Computed values

Calculations on the niobium-yttrium pair (Nb(Hf)–Y(Hf)) in monoclinic hafnium oxide (charge +1, spin 1/2, about C1 symmetry, nucleus: Y with 7 O at 2.16 to 2.37 Å, part of the defect, 2.37 Å from the atom with the most spin) with r²SCAN on HSE06 geometries yield a net spin within the atom's Voronoi cell of -0.005 electrons.